4H-carborundum, interstitial hydrogen paired with a silicon monovacancy (Hᵢ–V_Si), 4H polytype, charge -2, C1 but nearly Cs symmetry, local vibrational mode: the highest of 3, mainly a stretch of C-H by r2SCAN -> KE(defect H)/KE(mode) 0.93, squared amplitude of the normalized mass-weighted eigenvector on a C atom 1.10 Å from the defect H 0.07, polar angle θ of the displacement relative to c (defect H) 70 °
diamond cubic Si (Fd-3m), interstitial H next to interstitial N, charge 0, C1 symmetry, local vibrational mode: the 2nd highest of 4, a bend or wag of H across its bond to N by r2SCAN (remark: the structure may be metastable in r2SCAN) -> KE(defect H)/KE(mode) 0.87, KE(defect N)/KE(mode) 0.12, angle between ⟨111⟩ and the displacement of the defect H atom 7 °
ferroelectric orthorhombic hafnium dioxide, interstitial hydrogen paired with nitrogen replacing oxygen (Hᵢ–N_O), charge 0, at a 3-fold site of O, C1 symmetry, local vibrational mode: the highest of 3, mainly a stretch of N-H by r2SCAN -> KE(defect H)/KE(mode) 0.94, KE(defect N)/KE(mode) 0.06
β-trisilicon tetranitride, phosphorus replacing silicon paired with carbon replacing silicon (P_Si–C_Si), charge -3, C1 symmetry, local vibrational mode: the 3rd highest of 5 found about its light atoms, in a phonon gap by r2SCAN (remark: the defect has a further local mode, which wasn't calculated; further local modes may be missing) -> modal KE fraction (N neighbour, 1.54 Å from defect C) 0.15, KE(defect C)/KE(mode) 0.14, modal KE fraction (N neighbour, 1.50 Å from defect C) 0.13, squared amplitude of the normalized mass-weighted eigenvector on a Si atom 1.91 Å from the defect C 0.13, fraction of the mode's kinetic energy on a nearby Si atom 0.04, modal KE fraction (N neighbour, 1.71 Å from defect P) 0.04